First-principles data

| Compound | Space group | Case | Theory | Remark | Result | expt. |
|---|---|---|---|---|---|---|
| SnSi3C4 | P-43m, no. 215 | - | r2SCAN | - | elastic stiffness c44 202.9 GPa; isotropic Poisson ratio (VRH) 0.186; Vickers hardness predicted by an empirical model 24.12 GPa; longitudinal wave velocity of the polycrystalline aggregate 9.594 km s⁻¹; polycrystalline transverse sound velocity 5.960 km s⁻¹; θD from elastic constants 864.4 K | - |
| Li16Ta2As8O | R-3, no. 148 | - | MACE-MPA-0 (machine-learned potential) | - | elastic stiffness c44 22.47 GPa; isotropic Poisson ratio (VRH) 0.248; longitudinal wave velocity of the polycrystalline aggregate 4.280 km s⁻¹; polycrystalline transverse sound velocity 2.478 km s⁻¹; θD from elastic constants 315.4 K | - |
| InY2AlN4 | P-4m2, no. 115 | - | MACE-MPA-0 (machine-learned potential) | - | elastic stiffness c44 40.64 GPa; isotropic Poisson ratio (VRH) 0.316; longitudinal wave velocity of the polycrystalline aggregate 6.167 km s⁻¹; polycrystalline transverse sound velocity 3.200 km s⁻¹; θD from elastic constants 432.2 K | - |
| Al2PAs | R3m, no. 160 | - | MACE-MPA-0 (machine-learned potential) | - | elastic stiffness c44 34.75 GPa | - |
| tungsten | - | - | LDA | - | elastic stiffness c44 152.2 GPa | C44 = 160.83 GPa (cubic, single crystal, 297 K) |
| Zr2Ta3C5 | R-3m, no. 166 | - | MACE-MPA-0 (machine-learned potential) | - | elastic stiffness c44 224.0 GPa; isotropic Poisson ratio (VRH) 0.240; longitudinal wave velocity of the polycrystalline aggregate 7.413 km s⁻¹; polycrystalline transverse sound velocity 4.337 km s⁻¹; θD from elastic constants 627.5 K | - |
| MgZr2N3Cl | P4/mmm, no. 123 | - | MACE-MPA-0 (machine-learned potential) | - | elastic stiffness c44 27.82 GPa; isotropic Poisson ratio (VRH) 0.298 | - |
| Ag2NbOsO6 | R-3, no. 148 | - | MACE-MPA-0 (machine-learned potential) | - | elastic stiffness c44 62.76 GPa | - |
| MgZnSn2O6 | R3, no. 146 | - | SevenNet-0 (machine-learned potential) | - | elastic stiffness c44 38.57 GPa; isotropic Poisson ratio (VRH) 0.340; longitudinal wave velocity of the polycrystalline aggregate 5.962 km s⁻¹; polycrystalline transverse sound velocity 2.932 km s⁻¹; θD from elastic constants 430.2 K | - |
| rhombohedral Sb2Se3 | R-3m | - | LDA | - | elastic stiffness c44 36.36 GPa; isotropic Poisson ratio (VRH) 0.241 | - |
| CdCo3O4 | P-4m2, no. 115 | - | PET-OMat-S (machine-learned potential) | not the ground state | elastic stiffness c44 40.88 GPa | - |
| Ga2AlP3 | I-4m2 | - | GFN1-xTB (tight binding) | - | elastic stiffness c44 49.60 GPa | - |
| SrMg4Zr | P-6m2, no. 187 | - | SevenNet-l3i5 (machine-learned potential) | - | elastic stiffness c44 12.01 GPa | - |
| Pb2HfTaO6 | P4/mmm, no. 123 | - | MACE-MPA-0 (machine-learned potential) | - | elastic stiffness c44 47.17 GPa | - |
| platinum | - | - | WC | - | elastic stiffness c44 73.87 GPa | C44 = 76.5 GPa (single crystal, 300 K) |
| Hg2SSe | P3m1, no. 156 | - | PET-MAD-S 1.6 (machine-learned potential) | - | elastic stiffness c44 11.49 GPa; isotropic Poisson ratio (VRH) 0.376; longitudinal wave velocity of the polycrystalline aggregate 2.974 km s⁻¹; polycrystalline transverse sound velocity 1.324 km s⁻¹; θD from elastic constants 146.6 K | - |
| ZnSiO3 | R3c | - | rigid-ion Morse (force field) | - | elastic stiffness c44 50.44 GPa; isotropic Poisson ratio (VRH) 0.326; longitudinal wave velocity of the polycrystalline aggregate 7.384 km s⁻¹; polycrystalline transverse sound velocity 3.754 km s⁻¹; θD from elastic constants 605.5 K | - |
| mercuric chloride | I-42d, no. 122 | - | PBE | doubtful: it relaxed to a cell whose proportions differ from the given one's by over 8% | elastic stiffness c44 2.83 GPa; isotropic Poisson ratio (VRH) 0.309; longitudinal wave velocity of the polycrystalline aggregate 1.052 km s⁻¹; polycrystalline transverse sound velocity 0.552 km s⁻¹; θD from elastic constants 56.09 K | - |
| tricobalt boride | P-3m1, no. 164 | - | PET-OMat-S (machine-learned potential) | - | elastic stiffness c44 88.84 GPa; isotropic Poisson ratio (VRH) 0.355; longitudinal wave velocity of the polycrystalline aggregate 5.866 km s⁻¹; polycrystalline transverse sound velocity 2.780 km s⁻¹; θD from elastic constants 438.2 K | Co3B (Pnma): Debye temperature = 345 K (calorimetric, low-temperature specific heat); Co3B (amorphous): Poisson's ratio = 0.34 (293 K) |
| Hf2CrCN2 | I4/mmm, no. 139 | - | MACE-MPA-0 (machine-learned potential) | not the ground state | elastic stiffness c44 103.7 GPa; isotropic Poisson ratio (VRH) 0.284; longitudinal wave velocity of the polycrystalline aggregate 6.020 km s⁻¹; polycrystalline transverse sound velocity 3.308 km s⁻¹; θD from elastic constants 497.3 K | - |
| In2AlN3 | I-4m2, no. 119 | - | MACE-MPA-0 (machine-learned potential) | - | elastic stiffness c44 85.01 GPa; isotropic Poisson ratio (VRH) 0.306; Vickers hardness predicted by an empirical model 9.204 GPa; longitudinal wave velocity of the polycrystalline aggregate 6.068 km s⁻¹; polycrystalline transverse sound velocity 3.208 km s⁻¹; θD from elastic constants 443.5 K | - |
| Sc2TiAlO6 | P4/mmm, no. 123 | - | SevenNet-l3i5 (machine-learned potential) | - | elastic stiffness c44 69.66 GPa; isotropic Poisson ratio (VRH) 0.314; longitudinal wave velocity of the polycrystalline aggregate 8.589 km s⁻¹; polycrystalline transverse sound velocity 4.473 km s⁻¹; θD from elastic constants 678.9 K | - |
| ZrSiSe | P4/nmm | on the lattice of ZrSiS | PBEsol | - | elastic stiffness c44 111.2 GPa; isotropic Poisson ratio (VRH) 0.242; longitudinal wave velocity of the polycrystalline aggregate 6.988 km s⁻¹; polycrystalline transverse sound velocity 4.078 km s⁻¹; θD from elastic constants 528.1 K | - |
| bismuth oxysulfide | I4/mmm, no. 139 | - | PET-OMAD-S (machine-learned potential) | doubtful: the cell is unstable against strain in DFT | elastic stiffness c44 1.86 GPa | - |